DFT results

Formula; Space group; System; Method; Remark; Result
tetragonal (P42/nmc) phase of ZrO2 doped with Ba on 3.12% of cation sites, with 1.56% of the O sites vacant for charge compensation; -; film constrained in plane to the (001) net of the polar phase, biaxially strained by -3%, own lowest-energy orientation, alloy modeled by one Zr31BaO63 SQS; r2SCAN+rVV10; "this method missed its lab check; functionals disagree widely"; "average clamped static dielectric constant 46.7; static εr normal to the film (constant strain, C4 axis along the film normal) 20.3; minimum principal value of the static relative permittivity tensor at fixed strain 20.2; intermediate principal static dielectric constant (strain-clamped) 54.6; largest principal static relative permittivity ε^S 65.4"
reaction Ru(chd)* + O* → Ru* + cyclo[CH(O)CH2CH2CHCHCH]* on Ru(10-15); -; chd: 1,3-cyclohexadiene; r2SCAN+rVV10//rev-vdW-DF2; "the same calculation in rev-vdW-DF2 missed its lab check; the barrier may be too low, as DFT didn't follow the whole path; the barrier may be far too high, as the path may not begin at the reactant's lowest pose; only an estimate, as no saddle converged"; energy barrier measured from the isolated adsorbed reactants 2.04 eV
amorphous InGaZnO4 with 6.9 OH per nm²; -; "reaction O-H* + O-SiH3* → (O)2SiH2* + H2 (later ligand exchange; following O-H* + SiH3(NiPr2) → O-SiH3* + HNiPr2; the grafted Si is bonded to one O of the surface), 1.16 nm² cell"; rev-vdW-DF2//r2SCAN+rVV10; "not checked against measurements; may be largely strain; one patch of a glass that a learned potential made"; "overall reaction energy, products separated -0.65 eV; surface reaction energy excluding product desorption -0.72 eV; energy cost of desorbing the gaseous product from the surface 0.07 eV"
Si-doped polar orthorhombic HfO2 (Pca2₁) with Si on 6.25% of cation sites; -; fully relaxed, single Hf30Si2O64 SQS; r2SCAN+rVV10; not checked against measurements; "lattice constant a 5.270 Å; b-axis lattice constant 4.988 Å; unit-cell parameter c 5.017 Å"
amorphous SiO2 structure of typical density obtained via bond-switching moves; -; one Ar atom, guest at the saddle point in one glass model's migration bottleneck, inside a ring with 8 Si and 8 O members, centred 2.03 Å from the nearest atom before gas insertion, tightest contact Ar to O 2.62 Å; r2SCAN+rVV10; the glass is a bond-switching model; "rigid-host harmonic ω_max of the guest 260 cm^-1; 2nd highest harmonic frequency of the guest (host atoms fixed) 110 cm^-1"
gas-phase reaction TeMeBr → TeMe + Br; -; -; a collision-limit estimate on r2SCAN-D4//PBE0-D3(BJ); "not checked against measurements; spin-orbit coupling is treated only roughly"; "log10 of the upper limit to the high-pressure-limit rate constant (s⁻¹) at 200 °C -8.0; log10 of the upper limit to the high-pressure-limit rate constant (s⁻¹) at 300 °C -3.9; log10 of the upper limit to the high-pressure-limit rate constant (s⁻¹) at 400 °C -1.0"
amorphous In-Ga-Zn-O (In:Ga:Zn = 1:3:6); -; "In atom (bonded to 5 O; 3.33 Å from the defect) (the higher in coupling of 2 such) at an O vacancy holding one H (charge -1; as H on metal; the missing O was bonded to 2 In, 1 Ga and 1 Zn; nearest metals In at 2.0 Å, Zn at 2.0 Å, Ga at 2.5 Å, In at 2.6 Å and Zn at 3.1 Å)"; r²SCAN; "such values missed their lab check, which had only other elements; a learned potential made the glass; the structure isn't a minimum in HSE06; metals trap two of the electrons, and in HSE06 such forms are almost never as stable as charge +1; includes a lasting rearrangement of the glass"; "¹¹⁵In nuclear quadrupole coupling constant (C_Q) 229 MHz; η (EFG) 0.47"
short-circuited TiN(001)/KNbO3(001)/TiN(001) heterostructure with KNbO3 in the tetragonal P4mm phase; -; 17 cation planes thick, ending in KO, rock-salt TiN strained to fit the film, abrupt single-domain model, polarity named as it started; r2SCAN+rVV10; not checked against measurements; bulk ⟨Δz⟩ (mean out-of-plane polar cation–anion offset) 0.14 Å
polar orthorhombic (Pca21) ZrO2 with La on 12.5% of the cation sites and compensating vacancies on 3.12% of the O sites, with the dopants filling adjacent cation planes in turn, normal to the polar phase's b axis; -; mechanically free, Zr28La4O62 cell, homogeneous polarization reversal along the pathway through the tetragonal polymorph; r2SCAN+rVV10; "not checked against measurements; the tetragonal structure is distorted; the reversed state isn't stable"; barrier to reach the tetragonal phase 11.3 meV per formula unit
SiMeCl3 adsorbed on hydroxylated α-Al2O3(0001), with 15.3 bridging OH per nm²; -; undissociated, 0.73 molecules/nm²; r2SCAN+rVV10; not checked against measurements; binding energy to the surface (negative if bound) -0.53 eV
interstitial O in a non-crystalline In-Ga-Zn mixed oxide (In:Ga:Zn = 10:1:1 by moles of metal); -; site geometry at q = 0: peroxide, O(1)–In 2.13, 2.20 Å, O(2)–In 2.14, 2.29, 2.47 Å; r²SCAN; "a learned potential made the glass; not checked against measurements, and a related check on crystals missed; one site in one model"; (0/-2) thermodynamic transition level above the valence band edge 0.42 eV
antipolar orthorhombic (Pbca) HfO2 with Si on 12.5% of the cation sites, with the dopants filling adjacent cation planes in turn, normal to the polar phase's c axis; -; Hf28Si4O64 cell at its equilibrium lattice parameters; r2SCAN+rVV10; not checked against measurements; "smallest of the three pseudocubic lattice parameters 4.989 Å; length of the middle pseudocubic axis 5.004 Å; largest pseudocubic lattice parameter 5.189 Å"
gas-phase reaction Zr(iPr)4 → ZrH(iPr)3 + propene; -; -; CCSD(T)//ωB97M-V; "not checked against measurements; the saddle lies below the separated products"; ΔH‡ (298 K), one step 99.1 kJ/mol
m-ZrO2; -; C_O–V_O pair, charge -1, spin 1/2, on the O site with 4 Zr at a mean 2.21 Å and the O site with 3 Zr at a mean 2.09 Å, about C1 symmetry, nucleus: Zr with 6 O at 2.10 to 2.30 Å and 1 C at 2.19 Å, 6.19 Å from the atom with the most spin; r2SCAN on HSE06 geometries; "hardly checked against measurements for such a metal; the orbital term is left out, and may be large; the isotropic part lacks core polarization; in a test radical the isotropic part was over 25% off the all-electron value"; anisotropic component (A∥ − A_iso)/2 of the ⁹¹Zr hyperfine tensor -1.40 MHz
the reaction Ta(NH2)Br5* → Ta(NH)Br5* + H* on N-terminated ε-TaN(10-11); -; -; r2SCAN+rVV10//rev-vdW-DF2; this method puts whole depositions too far uphill; ΔE_rxn (species adsorbed separately) -1.54 eV
MoSi2 (molybdenum silicide); I4/mmm, no. 139; unsupported 1.13-nm-thick nanosheet with (110) faces, made, 5 atomic layers thick, top surface covered by an ordered nitrogen overlayer at 5.6 atoms nm⁻²; PBEsol on rescaled r2SCAN geometries; not checked against measurements; adsorption energy per N atom relative to ½ N2 (negative = bound, no ZPE) -0.64 eV
Ti on Hf's site near the interface of amorphous HfO2 on amorphous SiO2; -; 0.4 Å into the amorphous HfO2 from interface 2, at a site bonded to 7 O; HSE; "one site in one model; this method missed its lab check"; isotropic part of the 47Ti hyperfine tensor at the atom with the largest spin, charge state -1 30.7 MHz
(Zn, Si)-codoped w-AlN with Zn on 8.33% and Si on 8.33% of cation sites; -; (0001) layer biaxially strained by -3%, one Al40Zn4Si4N48 quasirandom cell, no configurational averaging; r2SCAN+rVV10; not checked against measurements; "ε⊥^S (static, E ⊥ c) 7.70; low-frequency dielectric constant for E ∥ c, clamped cell 9.05"
beta-Ga2O3; C2/m; C on O's site next to Hf on Ga's site, charge -1, at a 6-fold site of Ga and a 4-fold site of O, C1 symmetry, atom: the defect's C, with 3 Ga and 1 Hf as neighbours; r²SCAN; -; "largest eigenvalue of the on-site force-constant matrix (all other atoms held fixed) 35.3 eV/Å²; intermediate principal value of the onsite force-constant tensor Φii (all other atoms clamped) 22.2 eV/Å²; minimum principal value of the onsite force-constant tensor Φii (all other atoms clamped) 17.5 eV/Å²"
reaction Hf(N(CH3)2)3(NH2)* → Hf(N(CH3)2)3* + NH2* on Hf/N-terminated HfN(100); -; -; RPBE//rev-vdW-DF2; "this method puts whole depositions too far uphill; the program warned about an electronic state"; ΔE_rxn (species adsorbed separately) 0.64 eV
amorphous In-Ga-Zn oxide (In:Ga:Zn = 4:1:1); -; "In atom (with a share of the trapped electrons; neighbours O at 2.22, 2.26, 2.30, 2.34 and 2.35 Å; nearest metal Zn at 2.60 Å; 2.82 Å from the defect) at interstitial H (charge -1; as a hydroxyl; nearest metals Zn at 2.5 Å, In at 2.8 Å, In at 2.8 Å, Ga at 3.0 Å and Ga at 3.1 Å)"; r2SCAN ΔSCF; "not checked against measurements; a learned potential made the glass; it may ionize in a larger cell; metals trap two of the electrons, and in HSE06 such forms are almost never as stable as charge +1; without the cell's charged background, about 0.2 eV higher per unit of positive charge"; EB(In 3d) − ⟨EB(In 3d, defect-free film)⟩ -0.47 eV
β-Si3N4; -; Mg_Si–V_N pair, charge -1, on the N site with 3 Si at 1.73 Å, atom: Si with 3 N at 1.74 to 1.77 Å, 1.6 Å from the defect; r2SCAN ΔSCF; "such values missed their lab check; the frozen core may make Si's shifts 10 to 20% too large"; "Si 2p binding energy shift with respect to the pristine bulk -0.55 eV; initial-state contribution to the Si 2p core-level shift relative to the perfect crystal 0.01 eV; core-hole screening component of the silicon 2p XPS chemical shift vs. the defect-free crystal -0.56 eV"
amorphous In-Ga-Zn-O (In:Ga:Zn = 4:2:3); -; "O atom (bonded to 2 In and 2 Zn; 2.92 Å from the defect) at an O vacancy holding one H (charge +1; as H on metal; the missing O was bonded to 3 In and 1 Zn; nearest metals In at 2.1 Å, In at 2.3 Å, Zn at 2.4 Å, In at 2.7 Å and Zn at 3.1 Å)"; r²SCAN; "not checked against measurements; a learned potential made the glass; without the cell's charged background, about 0.2 eV higher per unit of positive charge; with the core hole its sign may differ"; "initial-state O 1s binding energy relative to the average for oxygen in the defect-free film -0.07 eV; defect-induced initial-state shift in the O 1s binding energy of the same atom 0.19 eV"
Ni_5 cluster supported on a WS2 monolayer; -; unreacted with the surface; rev-vdW-DF2; the same calculation in r2SCAN+rVV10 missed its lab check; energy of the heaped or upright form less the flat-lying form 0.28 eV